* CrLi2OF5 (space group Cm), at the lattice parameters of Li2MoOF5: DFT-PBEsol largest on-site spin moment 0.854 Bohr magnetons